Within DD-r²SCAN, a substitutional W impurity at the Zr site in baddeleyite (zirconium dioxide) (most stable geometry for each charge state) (remark: not checked against measurements) is found to have a P_min (q = +2, EF at VBM), lowest principal value of the elastic dipole tensor Pij (P > 0 for expansion) of -14.0 eV, a median eigenvalue of Pij for q = +2 and EF = Ev (positive = lattice expansion) of -6.3 eV and a highest principal component of the elastic dipole tensor, P_max (charge state +2, Fermi level at the valence band maximum, positive for expansion of the host) of -2.9 eV.
A Zn atom (with a share of the trapped electrons; neighbours O at 1.95, 2.12 and 2.29 Å; nearest metal Zn at 2.50 Å; 2.57 Å from the defect) at interstitial H (charge -1; as a hydroxyl; nearest metals Ga at 2.4 Å, Zn at 2.6 Å, Zn at 2.6 Å, In at 2.8 Å and Ga at 2.9 Å) in amorphous oxide with a metal composition of In:Ga:Zn = 2:2:1 was studied in HSE06 on r²SCAN geometries (remark: such values missed their lab check; a learned potential made the glass; it may ionize in a larger cell; metals trap two of the electrons, and in HSE06 such forms are almost never as stable as charge +1), where its nuclear quadrupole coupling constant C_Q of ⁶⁷Zn equals -29.7 MHz and its quadrupolar asymmetry equals 0.62.
A substitutional B impurity at the Ga site complexed with a substitutional F impurity at the N site in GaN (gallium nitride) (charge +2, atom: B with 3 N at 1.52 to 1.53 Å, part of the defect) was studied in r²SCAN ΔSCF (remark: such values missed their lab check, which had only other elements), where its B 1s binding energy minus that of boron substituting for gallium in charge state 0 equals 0.69 eV, its B 1s BE shift due to initial-state effects, relative to the B-on-Ga defect at q = 0 equals 0.63 eV and its final-state relaxation contribution to the B 1s BE shift (reference: B on the Ga sublattice at charge 0) equals 0.06 eV.
Within DFT (LDA), h-BN-like AlN with 8.33% In substitution on the cation sublattice, layers constrained to be planar (fully relaxed Al44In4N48 supercell, one special quasi-random structure) (remark: not checked against measurements) is found to have an a of 3.309 Å and a c-axis length of 4.198 Å.
Within DFT-PBEsol, the band of the wag of NH2 bonded to Al and Mo (mixed with the twist of NH2 bonded to Al and Mo; one mode per cell) at the reacting site after the step N-H* + MoO2Cl2 → N-MoO2Cl* + HCl on AlN(10-10) with NH2 and H coadsorbed one per site on all first-layer Al and N atoms respectively (supercell cross-section 0.9 nm²) (remark: the product may have lower forms) is found to have a vibrational frequency in the harmonic approximation of 914 cm-1.
Within rev-vdW-DF2, the bond scission step c-[C(CH3)CH2CH2CH2CH]* → c-[C(CH3)CH2CH2CHCH]* + H* on the Sc/Si termination of ScSi(010) (lattice constants c < a < b) (remark: the program warned about an electronic state) is found to have a C-H bond length in the transition state (breaking bond) of 1.60 Å, a transition-state imaginary-mode wavenumber with immobile slab atoms, sign dropped of 849 cm-1, a Bader charge on the adsorbate in the transition state (net) of -1.01 e and an E_ZPE(TS) − E_ZPE(IS) of -0.19 eV.
gaseous BCl2Br (name: bromodichloroborane) was studied in ωB97M-V//ωB97X-D3(BJ), where its first vertical ionization energy equals 11.03 eV and its adiabatic ionization energy equals 10.79 eV.
Within HSE06+rVV10 on r²SCAN+rVV10 geometries, Cs (single atom) / free-standing pristine 1L 1H-MoS2 (remark: not checked against measurements) is found to have a ΔE‡ for passage through the sheet, relative to the landing site of 13.24 eV.
Within r²SCAN with HSE06 band edges, a substitutional Ge impurity at the La site in bixbyite lanthana (Wyckoff 8a site, 6-fold coordinated by O, mean neighbour distance 2.45 Å) (remark: such peaks were too low in GaN; this method missed its lab check on levels) is found to have an emission maximum assuming radiative electron capture by a center of charge 0 of 1.29 eV.
AlN (wurtzite), Be content 12.5% and Zr content 12.5% of cation sites (zero external stress, random alloy modelled by one Al36Be6Zr6N48 SQS, no domain walls) was studied in DFT-r2SCAN (remark: not checked against measurements; linear only in small strains; functionals disagree widely), where its e33 piezoelectric coefficient equals 1.46 C/m2.
Within detailed balance with unit sticking on r²SCAN+rVV10//rev-vdW-DF2, BH2OC(CF3)(CHC(CF3)(O)) adsorbed on Ir(211) (remark: the same calculation in rev-vdW-DF2 missed its lab check on binding energies; a bond is so stretched that an adsorbate may be little more than its pieces; some starts fell apart, so it may be short-lived) is found to have a log10 of the thermal desorption rate constant k_des in s⁻¹ at 200 °C of -18.3, a log10 of the thermal desorption rate constant k_des in s⁻¹ at 300 °C of -11.9 and a log10 of the thermal desorption rate constant k_des in s⁻¹ at 400 °C of -7.5.
Within DFT-HSE06, an extra carbon atom in an interstitial position near the SiO2/SiC(11-20) boundary (4H polytype) (0.9 Å into the amorphous SiO2 from interface 1, bonded to 1 C + 1 O at charge +2, bonded to 1 O at charge -2) (remark: one site in one model; includes a wider rearrangement of the stack; the defect moves or rebonds away from this site; this method missed its lab check) is found to have an effective Hubbard correlation energy U of the defect at charge +1 of -0.96 eV.
Within DFT-r2SCAN, CaNiIn4 (Cmcm) (r2SCAN structure, axes a < c < b) is found to have a G/A (ballistic) across (001) of 0.447 ×10¹⁵ S/m², a G/A (ballistic) across (100) of 0.548 ×10¹⁵ S/m², a G/A (ballistic) across (010) of 0.377 ×10¹⁵ S/m², a G/A (ballistic) across (110) of 0.542 ×10¹⁵ S/m², a G/A (ballistic) across (101) of 0.523 ×10¹⁵ S/m² and a G/A (ballistic) across (011) of 0.452 ×10¹⁵ S/m².
Within r²SCAN with HSE06 band edges, interstitial Li in rutile SnO2 (P42/mnm) (with the pure elements as reservoirs) (remark: a lower state may be missing; not checked against measurements) is found to have a formation energy ΔEf with the Fermi level at the center of the bandgap of -2.99 eV and an equilibrium charge state for a mid-gap Fermi level of 1 e.
Within DFT-r2SCAN, InGaZnO4 (R3m) doped with beryllium to 7.7×10²⁰ atoms/cm³ (6.25% of the zinc sites) (gallium and zinc occupying different crystal layers, neutral dopant superlattice, r2SCAN cell parameters of the undoped host, SOC excluded) (remark: not checked against measurements) is found to have an electron–dopant coupling strength (RMS matrix element × cell volume, Δk = 0.60 Å⁻¹, 1.09 eV from the CB edge) of 18 eV Å³.
Within transition-state theory on r²SCAN+rVV10, a tungsten adatom on copper (111) (remark: this method missed its lab check on barriers; only a scale, as the barrier is under 3 kT) is found to have a Γ_hop per path in the easiest direction at 25 °C of 6.1e+11 s⁻¹, a Γ_hop per path in the easiest direction at 100 °C of 6.9e+11 s⁻¹, a Γ_hop per path in the easiest direction at 250 °C of 8e+11 s⁻¹ and a Γ_hop per path in the easiest direction at 400 °C of 8.7e+11 s⁻¹.
Substitutional Mo in hcp cobalt was studied in RPBE (remark: this method missed its lab check), where its minimum principal component of the elastic dipole tensor (positive = expansive) equals 3.4 eV, its P2, elastic dipole tensor eigenvalue with P1 ≤ P2 ≤ P3 (positive for expansion) equals 4.9 eV and its elastic dipole tensor, max. principal value (> 0 for expansion) equals 4.9 eV.
Within DFT-r2SCAN, interstitial O in amorphous In-Zn-O with an In/Zn atomic ratio of 2/1 (at a site where it rests at charge 0 as a peroxide ion, with O bonded to Zn at 2.03 Å, In at 2.18 Å, Zn at 2.44 Å, and O bonded to Zn at 2.09 Å, In at 2.28 Å, In at 2.56 Å) (remark: a learned potential made the glass; not checked against measurements, and a related check on crystals missed; one site in one model) is found to have a transition level ε(-2/0) measured from the VBM of 0.66 eV.
Within rev-vdW-DF2, adsorbed cyclo[C(CH2CH3)CH2CH2CHCH] on the Ru/Si-terminated CsCl-type RuSi(110) surface is found to have a d_min(C–Ru), adsorbate C to surface Ru of 2.22 Å and a longest C-C bond length in the adsorbate of 1.56 Å.
a pair of neutral V and W atoms in vacuum (lowest-energy state found, with respect to the isolated atoms) was studied in scalar-relativistic PBE0 (remark: not checked against measurements; lacks spin-orbit coupling, which matters here), where its energy relative to the separated atoms at R = 1.6 Å equals 1.189 eV, its energy relative to the separated atoms at R = 1.8 Å equals -1.528 eV and its energy relative to the separated atoms at R = 2 Å equals -2.034 eV.
Within CCSD(T)//ωB97X-D3(BJ), electron-impact cracking of SiCl(OSiH3) gas to Si(OSiH3)⁺ + Cl + 2e⁻ (remark: not checked against measurements) is found to have a thermodynamic threshold energy at 0 K of 10.86 eV.
Within HISS, a substitutional Ir impurity at the Al site in alpha-aluminum oxide (spin magnetic moments of 2 and 1 μB in charge states +2 and +1, respectively) (remark: from an extrapolated curve; such barriers missed their lab check, and real ones can be far lower) is found to have a classical barrier to hole trapping by the defect in charge state +1, from configuration-coordinate curves of 0.04 eV.
Within DFT-HSE06, oxygen vacancy near the a-HfO2/a-InGaZn4O7 interface (2.7 Å into the a-InGaZn4O7 from interface 1) (remark: one site in one model; a metastable level; the glass itself may hold the carrier; this method missed its lab check) is found to have an E(+1/0) − EV, with EV of amorphous InGaZn4O7 of 2.18 eV.
the gas-phase oxidative addition RuCl2(CO)2 + HCl → RuHCl3(CO)2 was studied in transition-state theory with Eckart tunneling on CCSD(T)//ωB97X-D3(BJ) (remark: the same calculation in ωB97M-V missed its lab check on rates; may be far slower at low pressure; its basis overbinds saddles with such heavy atoms, so the barrier is probably too low), where its log10 of the high-pressure-limit rate constant (cm³ molecule⁻¹ s⁻¹) at 100 °C equals -21.7, its log10 of the high-pressure-limit rate constant (cm³ molecule⁻¹ s⁻¹) at 200 °C equals -19.9, its log10 of the high-pressure-limit rate constant (cm³ molecule⁻¹ s⁻¹) at 300 °C equals -18.6 and its log10 of the high-pressure-limit rate constant (cm³ molecule⁻¹ s⁻¹) at 400 °C equals -17.7.
Within a mean-field microkinetic model on rev-vdW-DF2 (worse than guessing on published processes), thermal ALD of Ru on Ru(0001) from RuO4, then CH3CH2I, then H2 (doses: 10 Pa for 2 s then 100 Pa for 10 s then 100 Pa for 10 s, with 5 s purges) (remark: this model missed its lab check; self-limited growth) is found to have a net Ru deposition per ALD cycle at 200 °C of 2.1 atoms/nm², a net Ru deposition per ALD cycle at 300 °C of 2.6 atoms/nm² and a net Ru deposition per ALD cycle at 400 °C of 2.9 atoms/nm².
the TS of the silylation Pt(CH3)2(CO)2(g) + SiH4(g) → Pt(SiH3)(CH3)(CO)2(g) + CH4(g) (singlet channel, step 2 out of 2) was studied in ωB97X-D3(BJ), where its length of the Pt–C bond that is cleaved in the reaction equals 2.27 Å, its Mayer bond order for the platinum–carbon bond that undergoes cleavage in the reaction equals 0.44, its length of the H–Si bond that is cleaved in the reaction equals 3.21 Å, its Mayer bond order for the hydrogen–silicon bond that undergoes cleavage in the reaction equals 0.00, its Pt–Si distance (bond formed in the reaction) equals 2.39 Å and its Mayer bond order for the platinum–silicon bond established in the course of the reaction equals 0.73.
Within harmonic transition-state theory on RPBE//rev-vdW-DF2, the reaction Hf(N(CH3)2)(NH2)* → Hf(HN(CH3)2)(NH)* on Hf/N-terminated HfN(100) (remark: the program warned about an electronic state) is found to have a log10 of the forward rate constant in s⁻¹ at 200 °C of -1.5, a log10 of the forward rate constant in s⁻¹ at 300 °C of 1.2, a log10 of the forward rate constant in s⁻¹ at 400 °C of 3.1 and a log10(k_rev/s⁻¹) at 300 °C of 5.9.
H2* + Cl* → HCl* + H* on an Ni/Si-terminated NiSi(111) slab was studied in harmonic transition-state theory on optB88-vdW//rev-vdW-DF2 (remark: the same calculation in rev-vdW-DF2 missed its lab check on barriers), where its log10 k_fwd (s⁻¹ per site, unit coverages) at 200 °C equals -4.3, its log10 k_fwd (s⁻¹ per site, unit coverages) at 300 °C equals -2.0, its log10 k_fwd (s⁻¹ per site, unit coverages) at 400 °C equals -0.5 and its log10(k_rev/s⁻¹) at 300 °C, per site at unit coverages equals 7.5.
A substitutional Zn impurity at the Be site in alpha-beryllium oxide (defects of charge -2 at 1 × 10²⁰ cm⁻³, no scattering by free electrons or holes) was studied in HSE06 (partly with r²SCAN force constants) + T-matrix and Boltzmann transport (remark: the same calculation in r2SCAN missed its lab check on dopants that give free carriers; the defect's scattering is probably a little low), where its average rate of phonon scattering by defects at 3 THz equals 14 ns⁻¹, its average rate of phonon scattering by defects at 4 THz equals 430 ns⁻¹, its average rate of phonon scattering by defects at 6 THz equals 130 ns⁻¹, its average rate of phonon scattering by defects at 8 THz equals 240 ns⁻¹, its average rate of phonon scattering by defects at 12 THz equals 200 ns⁻¹ and its average rate of phonon scattering by defects at 16 THz equals 250 ns⁻¹.
Within CCSD(T)//ωB97X-D3(BJ), gaseous TeF4 (name: tellurium tetrafluoride) is found to have an adiabatic electron affinity (AEA) of 1.85 eV.
Within HSE06 ΔSCF on r²SCAN geometries, a Zn atom (neighbours O at 1.95, 1.99, 2.03 and 2.11 Å; nearest metal Zn at 2.89 Å; 2.04 Å from the defect) at an O vacancy (charge +2; the missing O was bonded to 1 In and 4 Zn; nearest metals Zn at 2.0 Å, Zn at 2.0 Å, In at 2.3 Å, Zn at 2.8 Å and Zn at 2.9 Å) in amorphous In-Zn oxide (In:Zn = 1:3) (remark: not checked against measurements; a learned potential made the glass; without the cell's charged background, about 0.2 eV higher per unit of positive charge) is found to have a Zn 2p chemical shift in binding energy, referenced to the average of all Zn sites in the defect-free film of 0.57 eV.
Within DFT-r2SCAN, the coincidence interface of Cu(111) with bcc Ta(110) (14:10 coincidence cell, rotation angle 10.2°, Ta strained by 3.1% and -2.7%) (remark: this method missed its lab check; an idealized interface) is found to have a thermodynamic work of adhesion of 3.49 J m⁻².